The hydrogen interstitial (H_i) in Be2GeSiAs4 [#7] was studied in the study of a defect (r²SCAN+rVV10, against HSE06's band edges), where its E_form (mid-gap Fermi level, growth conditions favoring the defect) equals 1.81 eV.

Within the study of a defect (r²SCAN+rVV10, against HSE06's band edges, with one trapped carrier's self-interaction removed), a phosphorus atom occupying a sulfur lattice site (P_S) in BeCdS2 [#29] is found to have an E_form (mid-gap Fermi level, growth conditions favoring the defect) of 1.04 eV.

A phosphorus atom occupying a sulfur lattice site (P_S) in Al4Mg3As6S8Cl2 [#164] was studied in the study of a defect (r²SCAN+rVV10, against HSE06's band edges), where its E_form (mid-gap Fermi level, growth conditions favoring the defect) equals 0.46 eV.

The hydrogen interstitial (H_i) in YTlS2 [#166] was studied in the study of a defect (r²SCAN+rVV10, against HSE06's band edges), where its E_form (mid-gap Fermi level, growth conditions favoring the defect) equals 1.80 eV and its formation energy of H_i⁺ at the VBM equals 1.13 eV.

Within the study of a defect (r²SCAN, against HSE06's band edges), the copper interstitial (Cu_i) in double perovskite TaAlSr2O6 is found to have an E_form (mid-gap Fermi level, growth conditions favoring the defect) of 4.57 eV and an E_f(Cu_i) at EF = E_VBM + Eg/2 with μ_Cu at its elemental value of 4.57 eV.

As on Se's site in LuSeI [Pmmn] was studied in the study of a defect (r²SCAN+rVV10, against HSE06's band edges), where its E_form (mid-gap Fermi level, growth conditions favoring the defect) equals 1.14 eV.

Within the study of a defect (r²SCAN+rVV10, against HSE06's band edges), the hydrogen interstitial (H_i) in CdSe2 [#61] is found to have an E_form (mid-gap Fermi level, growth conditions favoring the defect) of 1.22 eV.

The hydrogen interstitial (H_i) in BeCu2SiTe4 [#82] was studied in the study of a defect (r²SCAN+rVV10, against HSE06's band edges), where its E_form (mid-gap Fermi level, growth conditions favoring the defect) equals 1.60 eV.

Interstitial H in Si4TeBr6 [I-4] was studied in the study of a defect (r²SCAN+rVV10, against HSE06's band edges), where its E_form (mid-gap Fermi level, growth conditions favoring the defect) equals 1.74 eV.

Within the study of a defect (r²SCAN+rVV10, against HSE06's band edges), P on S's site in K2Y4Sn2S11 [P4/ncc] is found to have an E_form (mid-gap Fermi level, growth conditions favoring the defect) of 1.98 eV.

The hydrogen interstitial (H_i) in SnAgNaTe2 [#62] was studied in the study of a defect (r²SCAN+rVV10, against HSE06's band edges), where its E_form (mid-gap Fermi level, growth conditions favoring the defect) equals 1.61 eV.

Within the study of a defect (r²SCAN, against HSE06's band edges, with one trapped carrier's self-interaction removed), a scandium atom occupying a hafnium lattice site (Sc_Hf) in ferroelectric orthorhombic HfO2 is found to have an E_form (mid-gap Fermi level, growth conditions favoring the defect) of -0.32 eV.